Simulation summary

According to r²SCAN+rVV10, La2MnSb4 (space group P-4m2, No. 115) has a resistivity times mean free path along worst axis of 184 ×10⁻¹⁶ Ω m² and a spin polarisation of current of -8 %. At the r2SCAN meta-GGA level, MnSc3S6 (space group R3, No. 146) shows a resistivity times mean free path along worst axis of 70.0 ×10⁻¹⁶ Ω m² and a spin polarisation of current of 100 %. According to r2SCAN meta-GGA, Ti3Mo3Ga2 (space group R32) has a resistivity times mean free path along worst axis of 18.3 ×10⁻¹⁶ Ω m² and a spin polarisation of current of 3 %. At the r2SCAN meta-GGA level, Ni5Ir2Ga (space group Fmmm, No. 69) shows a resistivity times mean free path along worst axis of 10.0 ×10⁻¹⁶ Ω m² and a spin polarisation of current of 33 %. According to r²SCAN+U, CuV2(PO4)3 (space group C2, No. 5) has a resistivity times mean free path along worst axis of 603 ×10⁻¹⁶ Ω m² and a spin polarisation of current of 100 %. At the r2SCAN meta-GGA level, Hf3Ta3FeGa2 (space group P-62m, No. 189) shows a resistivity times mean free path along worst axis of 46.1 ×10⁻¹⁶ Ω m². According to r²SCAN+rVV10, Ba2AgSb3 (space group Fmmm) has a resistivity times mean free path along worst axis of 131 ×10⁻¹⁶ Ω m². According to r²SCAN+rVV10, BaPtBiAs (space group Cmcm, No. 63) has a resistivity times mean free path along worst axis of 39.8 ×10⁻¹⁶ Ω m².